Q: What does DFT (PBEsol) give for CaCo$_2$Sn$_2$ (I4/mmm, no. 139)?
A: The elastic tensor component C$_{33}$ is 139.8 GPa, the elastic tensor component C$_{44}$ is 33.50 GPa, the Poisson's ratio (Hill) is 0.324, the longitudinal wave velocity of the polycrystalline aggregate is 4.438 km s⁻¹, the speed of sound (shear waves, polycrystal) is 2.265 km s⁻¹ and the θ$_D$^el is 281.5 K.

Q: What does DFT (PBEsol) give for Ba5Mg (P4/mmm)?
A: The elastic tensor component C$_{33}$ is 10.67 GPa, the elastic tensor component C$_{44}$ is 10.28 GPa, the Poisson's ratio (Hill) is 0.227, the longitudinal wave velocity of the polycrystalline aggregate is 2.181 km s⁻¹, the speed of sound (shear waves, polycrystal) is 1.296 km s⁻¹ and the θ$_D$^el is 114.3 K.

Task: estimate the DFT (PBEsol) result for Ta2NbWC4 (R3m).
Answer: elastic tensor component C$_{33}$ 578.4 GPa, elastic tensor component C$_{44}$ 269.9 GPa, Poisson's ratio (Hill) 0.240, longitudinal wave velocity of the polycrystalline aggregate 6.964 km s⁻¹, speed of sound (shear waves, polycrystal) 4.073 km s⁻¹ and θ$_D$^el 608.9 K

Task: estimate the hybrid DFT (HSE06) result for TiNi$_4$ (I4/m, no. 87).
Answer: elastic tensor component C$_{33}$ 250.8 GPa, elastic tensor component C$_{44}$ 100.3 GPa, Poisson's ratio (Hill) 0.360, longitudinal wave velocity of the polycrystalline aggregate 5.885 km s⁻¹, speed of sound (shear waves, polycrystal) 2.749 km s⁻¹ and θ$_D$^el 411.0 K

Task: estimate the DFT (PBEsol) result for MgScPd4Sn2 (R-3m).
Answer: elastic tensor component C$_{33}$ 224.1 GPa, elastic tensor component C$_{44}$ 35.02 GPa, Poisson's ratio (Hill) 0.366, longitudinal wave velocity of the polycrystalline aggregate 4.548 km s⁻¹, speed of sound (shear waves, polycrystal) 2.088 km s⁻¹ and θ$_D$^el 273.4 K

Q: What does DFT (PBEsol) give for VW$_4$Si$_3$ (I4/mcm, no. 140)?
A: The elastic tensor component C$_{33}$ is 434.3 GPa, the elastic tensor component C$_{44}$ is 134.8 GPa, the Poisson's ratio (Hill) is 0.280, the longitudinal wave velocity of the polycrystalline aggregate is 5.942 km s⁻¹, the speed of sound (shear waves, polycrystal) is 3.284 km s⁻¹ and the θ$_D$^el is 454.1 K.

Q: What does DFT (PBEsol) give for HfZn3Al3 (R-3m)?
A: The elastic tensor component C$_{33}$ is 154.4 GPa, the elastic tensor component C$_{44}$ is 40.64 GPa, the maximum zone-centre phonon frequency ω$_{max}$ of the modelled cell is 362.6 cm^-1, the Poisson's ratio (Hill) is 0.245, the longitudinal wave velocity of the polycrystalline aggregate is 5.129 km s⁻¹ and the speed of sound (shear waves, polycrystal) is 2.979 km s⁻¹.

Q: What does DFT (PBEsol) give for Hf3Fe2Cu (P4/mmm)?
A: The elastic tensor component C$_{33}$ is 263.7 GPa, the elastic tensor component C$_{44}$ is 60.19 GPa, the Poisson's ratio (Hill) is 0.325, the longitudinal wave velocity of the polycrystalline aggregate is 4.493 km s⁻¹, the speed of sound (shear waves, polycrystal) is 2.287 km s⁻¹ and the θ$_D$^el is 306.8 K.

Q: What does DFT (PBEsol) give for CuHg$_2$BS$_4$ (I$\bar{4}$, no. 82)?
A: The elastic tensor component C$_{33}$ is 99.79 GPa, the elastic tensor component C$_{44}$ is 39.49 GPa, the Poisson's ratio (Hill) is 0.343, the longitudinal wave velocity of the polycrystalline aggregate is 4.304 km s⁻¹, the speed of sound (shear waves, polycrystal) is 2.106 km s⁻¹ and the θ$_D$^el is 265.2 K.

Q: What does hybrid DFT (HSE06) give for Hf$_2$Cr$_3$Ir (P6$_3$/mmc, no. 194)?
A: The elastic tensor component C$_{33}$ is 340.5 GPa, the elastic tensor component C$_{44}$ is 72.03 GPa and the Poisson's ratio (Hill) is 0.381.

Task: estimate the DFT (r2SCAN) result for BaMnNiP$_2$ (I$\bar{4}$m2, no. 119).
Answer: elastic tensor component C$_{33}$ 134.2 GPa, elastic tensor component C$_{44}$ 52.12 GPa, Poisson's ratio (Hill) 0.233, longitudinal wave velocity of the polycrystalline aggregate 5.544 km s⁻¹, speed of sound (shear waves, polycrystal) 3.273 km s⁻¹ and θ$_D$^el 411.4 K

Q: What does DFT (PBEsol) give for CaMg$_6$Zn$_6$ (P6/mmm, no. 191)?
A: The elastic tensor component C$_{33}$ is 118.7 GPa, the elastic tensor component C$_{44}$ is 32.68 GPa, the Poisson's ratio (Hill) is 0.230, the longitudinal wave velocity of the polycrystalline aggregate is 5.013 km s⁻¹, the speed of sound (shear waves, polycrystal) is 2.969 km s⁻¹ and the θ$_D$^el is 370.8 K.

Task: estimate the DFT (PBEsol) result for LaSc5Zn4 (P4/mmm).
Answer: elastic tensor component C$_{33}$ 81.37 GPa, elastic tensor component C$_{44}$ 53.33 GPa, Poisson's ratio (Hill) 0.251, longitudinal wave velocity of the polycrystalline aggregate 4.743 km s⁻¹, speed of sound (shear waves, polycrystal) 2.736 km s⁻¹ and θ$_D$^el 332.5 K

Q: What does DFT (PBEsol) give for Rh$_2$NiAl$_3$ (P4/mmm, no. 123)?
A: The elastic tensor component C$_{33}$ is 242.2 GPa, the elastic tensor component C$_{44}$ is 120.7 GPa, the Poisson's ratio (Hill) is 0.310, the longitudinal wave velocity of the polycrystalline aggregate is 6.444 km s⁻¹, the speed of sound (shear waves, polycrystal) is 3.382 km s⁻¹ and the θ$_D$^el is 482.8 K.

Task: estimate the DFT (r2SCAN) result for Mg$_6$SSe$_5$ (P31m, no. 157).
Answer: elastic tensor component C$_{33}$ 79.67 GPa, elastic tensor component C$_{44}$ 16.63 GPa, Poisson's ratio (Hill) 0.344, longitudinal wave velocity of the polycrystalline aggregate 4.951 km s⁻¹, speed of sound (shear waves, polycrystal) 2.413 km s⁻¹ and θ$_D$^el 274.1 K

Q: What does hybrid DFT (HSE06) give for CoAuSn$_2$ (P$\bar{3}$m1, no. 164)?
A: The elastic tensor component C$_{33}$ is 227.0 GPa, the elastic tensor component C$_{44}$ is 53.95 GPa and the Poisson's ratio (Hill) is 0.324.

Task: estimate the DFT (PBEsol) result for MoNi$_5$ (P$\bar{6}$2m, no. 189).
Answer: elastic tensor component C$_{33}$ 426.9 GPa, elastic tensor component C$_{44}$ 65.26 GPa, Poisson's ratio (Hill) 0.344, longitudinal wave velocity of the polycrystalline aggregate 6.144 km s⁻¹, speed of sound (shear waves, polycrystal) 2.996 km s⁻¹ and θ$_D$^el 449.5 K

Task: estimate the DFT (PBEsol) result for Ti$_2$SnN (P6$_3$/mmc, no. 194).
Answer: elastic tensor component C$_{33}$ 269.3 GPa, elastic tensor component C$_{44}$ 93.65 GPa, Poisson's ratio (Hill) 0.267, longitudinal wave velocity of the polycrystalline aggregate 6.154 km s⁻¹, speed of sound (shear waves, polycrystal) 3.471 km s⁻¹ and θ$_D$^el 475.4 K

Task: estimate the hybrid DFT (HSE06) result for Sr$_3$Ta$_2$TiO$_9$ (P$\bar{3}$m1, no. 164).
Answer: elastic tensor component C$_{33}$ 298.9 GPa, elastic tensor component C$_{44}$ 118.8 GPa and Poisson's ratio (Hill) 0.277

Task: estimate the DFT (PBEsol) result for Ir$_5$ZnAl$_4$ (P4/mmm, no. 123).
Answer: elastic tensor component C$_{33}$ 400.1 GPa, elastic tensor component C$_{44}$ 139.5 GPa, Poisson's ratio (Hill) 0.271, longitudinal wave velocity of the polycrystalline aggregate 5.465 km s⁻¹, speed of sound (shear waves, polycrystal) 3.061 km s⁻¹ and θ$_D$^el 427.7 K

Task: estimate the DFT (r2SCAN) result for Mg$_2$Sc$_3$Ag (P4/mmm, no. 123).
Answer: elastic tensor component C$_{33}$ 71.89 GPa, elastic tensor component C$_{44}$ 52.82 GPa, Poisson's ratio (Hill) 0.259, longitudinal wave velocity of the polycrystalline aggregate 5.382 km s⁻¹, speed of sound (shear waves, polycrystal) 3.070 km s⁻¹ and θ$_D$^el 362.3 K

Q: What does DFT (PBEsol) give for Ta2MoSi2C5 (P3m1)?
A: The elastic tensor component C$_{33}$ is 361.2 GPa, the elastic tensor component C$_{44}$ is 54.30 GPa and the Poisson's ratio (Hill) is 0.332.

Task: estimate the DFT (PBEsol) result for CuZnO$_2$ (P3m1, no. 156).
Answer: elastic tensor component C$_{33}$ 218.8 GPa, elastic tensor component C$_{44}$ 23.63 GPa and Poisson's ratio (Hill) 0.403

Q: What does DFT (PBEsol) give for RuNi$_2$Al$_3$ (P4/mmm, no. 123)?
A: The elastic tensor component C$_{33}$ is 323.8 GPa, the elastic tensor component C$_{44}$ is 116.8 GPa, the Poisson's ratio (Hill) is 0.270, the longitudinal wave velocity of the polycrystalline aggregate is 6.877 km s⁻¹, the speed of sound (shear waves, polycrystal) is 3.860 km s⁻¹ and the θ$_D$^el is 554.4 K.